DFT results

| Crystal | Symmetry | Method | Result |
|---|---|---|---|
| hexagonal GaBi2 | P6/mmm | r2SCAN+rVV10 | nearest neighbours (Bi–Bi) 3.20 Å; nearest neighbours (Ga–Ga) 3.26 Å |
| cubic Ni3VSe4 | P-43m | HSE06 | calculated least direct gap 1.38 eV |
| hexagonal ScTc2Be9 | P63/mmc | r²SCAN | colour CIELAB (L*) 80; colour CIELAB (a*) -1; colour CIELAB (b*) 1; colour CIELAB (C*) 1 |
| triclinic ordered Mn2Ga0.5Al0.5 | P-1 | r²SCAN | formation energy -0.19 eV/atom |
| monoclinic Sn15Os3O14 | Cm | r²SCAN | electrons per atom (filled shells, Sn 5s) 1.2; band centre from the valence band top (filled shells, Sn 5s) -6.08 eV; electrons per atom (filled shells, Sn 5p) 1.6; band centre from the valence band top (filled shells, Sn 5p) -3.42 eV; electrons per atom (filled shells, Os 5d) 7.4; band centre from the valence band top (filled shells, Os 5d) -1.51 eV |
| monoclinic CsRb3Mg2Sn2 | Pm | r²SCAN | volume 44.6 Å³/atom |
| tetragonal Sr2MgIn3Sn4 | P-4m2 | r²SCAN | quadrupole coupling size (Mg) 0.795 MHz; highest NQR line (Mg) 0.239 MHz |
| CeHgV2O8 | I-4m2 | r²SCAN | electrons per atom (filled shells, V 3d) 2.9; band centre from the valence band top (filled shells, V 3d) -2.86 eV; electrons per atom (filled shells, O 2p) 4.8; band centre from the valence band top (filled shells, O 2p) -1.87 eV |
| orthorhombic Sr3IrGe3 | Cmcm | r²SCAN | interband ε2 (0.5 eV) 13; interband ε2 (0.75 eV) 13; interband ε2 (1 eV) 12; interband ε2 (1.25 eV) 15; interband ε2 (1.5 eV) 18; interband ε2 (2 eV) 15 |
| orthorhombic CsCuPaSe3 | Cmcm | r2SCAN+rVV10 | band centre from the valence band top (filled shells, Pa 5f) -1.02 eV; electrons per atom (filled shells, Se 4p) 4.6; band centre from the valence band top (filled shells, Se 4p) -3.48 eV |
| La2RhPt3Zn4 | P-4m2 | r²SCAN | resistivity times mean free path along worst axis 21.7 ×10⁻¹⁶ Ω m² |
| tetragonal VCoRhGe | I-4m2 | r²SCAN | unscreened plasma energy of free electrons 3.00 eV; least unscreened plasma energy over polarisations 2.76 eV; lowest plasmon 17.30 eV; sunlight absorbed by an opaque piece 42 %; daylight through a 10 nm film 12 %; width of hyperbolic range 0.00 eV |
| Na2MgGeSe4 | I-42m | r²SCAN | formation energy -1.03 eV/atom |
| tetragonal ZrCu2Ge2 | I4/mmm | r²SCAN | volume 15.4 Å³/atom |
| Cu2U3Se7 | P63 | r2SCAN shifted to the HSE06 gap | refractive index at long wavelengths 3.61; electronic permittivity 13.0; refractive index at 589 nm 3.49; birefringence at long wavelengths 0.282; birefringence at 589 nm 0.077; onset of direct absorption at 1 per μm 1.03 eV |
| KSO2Cl | P21 | r²SCAN | mean Bader basin volume (K) 21.5 Å³; mean Bader basin volume (S) 14.1 Å³; mean Bader basin volume (Cl) 35.8 Å³; mean Bader basin volume (O) 19.5 Å³ |
| C7H5KOS | C2/c | r2SCAN+rVV10 | hole mass (along c) 7.2 m_e |
| HfNBr | Pmmn | r2SCAN+rVV10 | electron effective mass 0.53 m_e |
| tetragonal CuBeAsO4 | I-4 | r²SCAN | energy above hull 51 meV/atom; cohesive energy 4.71 eV/atom; density 4.50 g/cm³ |
| monoclinic C12H13NO3 | P21 | r2SCAN + SOC | valence spin splitting 0.00 meV; conduction spin splitting 0.00 meV |
| CuPO4 | Pnma | HSE06 | calculated least direct gap 1.35 eV; calculated band gap with spin-orbit coupling 1.35 eV; calculated least direct gap with spin-orbit coupling 1.35 eV |
| CoPdSe4 | P21/c | r²SCAN | states at the Fermi level per eV per atom of its element (Co 3d) 0.45; states at the Fermi level per eV per atom of its element (Pd 4d) 0.68; states at the Fermi level per eV per atom of its element (Se 4p) 0.36 |
| monoclinic As2S3O12 | P21/c | r2SCAN+rVV10 shifted to the HSE06 gap | refractive index at 589 nm (along b) 1.72; refractive index at 589 nm (at 25° from c) 1.73; refractive index at 589 nm (at 25° from a) 1.74 |
| hexagonal Ta4SiC2P | P-6m2 | r²SCAN | mean Bader basin volume (Ta) 12.4 Å³; mean Bader basin volume (Si) 18.2 Å³; mean Bader basin volume (C) 11.6 Å³; mean Bader basin volume (P) 18.0 Å³ |
| LaWBO6 | P21 | r²SCAN | formation energy -2.91 eV/atom |
| rhombohedral Zr4C3N | R-3m | r²SCAN | permittivity at 633 nm (ε1) 8.1; permittivity at 633 nm (ε2) 6.5 |
| CaSmCuO3Cl | P4/nmm | r²SCAN | electron effective mass 1.10 m_e |
| monoclinic TaPdAu2 | P21/m | r²SCAN | mean Bader basin volume (Ta) 14.0 Å³; mean Bader basin volume (Pd) 16.2 Å³; mean Bader basin volume (Au) 18.6 Å³ |
| monoclinic NaAg5Br6 | C2/m | r2SCAN + SOC | valence spin splitting 0.00 meV; valence spin splitting coefficient α 0.00 eV Å; conduction spin splitting 0.00 meV; conduction spin splitting coefficient α 0.00 eV Å |
| Ni2TaIn | P4/mmm | r²SCAN | mean interband ε2 from 800 to 2500 nm 21 |
| cubic TiRuZn4 | F-43m | r²SCAN | elastic constant (C11) 307 GPa; elastic constant (C12) 85.1 GPa; elastic constant (C44) 82.4 GPa |
| MgAuGa | F-43m | r²SCAN | plasma frequency 7.73 eV; rms Fermi velocity 11.0 ×10⁵ m/s; resistivity times mean free path 9.32 ×10⁻¹⁶ Ω m² |